DFT results

hcp Hf (P6_3/mmc, No. 194), (10-10) face, 11.0 Å thick film
functional: DFT-r2SCAN
remark: doubtful: it includes the strain energy of another functional's geometry
surface energy: 2.1 J/m²

Cu2Sb-type MnAlGe (P4/nmm, No. 129), (100) face, 9.7 Å thick film
functional: vdW-DF2
net moment: 0.8 μB per atom

magnesium niobium oxide MgNb2O6 (P-42_1m, No. 113), (100) face, 7.1 Å thick film
functional: SevenNet-l3i5 (machine-learned potential)
surface energy: 0.9 J/m²

ThSiO4, (110)-oriented film, thickness ≈ 13 Å, Se substituted for the outermost O
functional: DFT-HSE06
calculated smallest direct gap: 2.659 eV

Ta2NbC2Si (I4mm, No. 107), (110) face, 4.4 Å thick film
functional: r2SCAN+rVV10
density of states within about 0.2 eV of the Fermi level: 0.498 states/eV per atom

intermetallic PdAg2 (Immm, No. 71), (001) face, 4.3 Å thick film
functional: EAM (force field)
surface energy: 1.2 J/m²

titanium tungsten silicide TiWSi4 (F222, No. 22)
functional: DFT-PBEsol
lattice constant a: 4.648 Å
lattice constant b: 8.186 Å
lattice constant c: 8.536 Å
density: 7.037 g/cm³
mean distance to the nearest neighbour: 2.505 Å
shortest distance between two atoms: 2.483 Å

alpha-Sn (Fd-3m)
functional: r2SCAN+SOC
calculated band gap: 0.0 eV
lab value: band gap = 0.0 eV (α, 0 K)

titanium vanadium oxide TiV3O8 (Cmmm, No. 65), P_O defect (site 3 of 3), 1 out of 16
functional: DFT-PBEsol
density of states within about 0.4 eV of the Fermi level: 0.380 states/eV per atom
spin polarisation near the Fermi level: 64.76 %
net spin moment of the cell: 4.998 μB
largest spin moment on one atom: 0.910 μB

hafnium nitride HfN (P6_3/mmc, No. 194), O_i^{0} defect, biaxial ε∥ = -3% on (0001), 36 atoms/cell
functional: DFT-r2SCAN
density of states within about 0.4 eV of the Fermi level: 0.246 states/eV per atom

tistarite (Ti2O3), (0001) face, 6.9 Å thick film
functional: DFT-PBEsol
surface energy: 1.8 J/m²

scandium bismuth gallium oxide ScBiGa2O6 (R3, No. 146)
functional: rSCAN
calculated band gap: 3.4 eV